{"compound": "Ni_Pt–V_Se complex in free-standing monolayer 1T-PtSe2", "method": "HSE06", "remark": "depends on the cell's size; not checked against measurements", "binding energy E_b for neutral pair from neutral constituents (energy released on pairing) [eV]": 0.61}
{"compound": "C on S's site beside C on S's site in the same plane in free-standing monolayer 2H-WS2", "method": "rev-vdW-DF2", "remark": "not checked against measurements", "binding energy E_b for neutral pair from neutral constituents (energy released on pairing) [eV]": 0.05}
{"compound": "Ni_W–V_Se complex in free-standing monolayer 2H-WSe2", "method": "HSE06", "remark": "not checked against measurements", "binding energy E_b for neutral pair from neutral constituents (energy released on pairing) [eV]": 1.65}
{"compound": "Mg on B's site beside a vacancy of N in free-standing monolayer h-BN", "method": "HSE06", "remark": "depends on the cell's size; not checked against measurements", "binding energy E_b for neutral pair from neutral constituents (energy released on pairing) [eV]": 5.98}